Computed values

BaScS₂F (space group P4/mmm, no. 123)
functional: mTASK
calculated band gap: 2.6 eV

SrRu2Si2 (space group I4/mmm)
functional: HISS
calculated band gap: 0.0 eV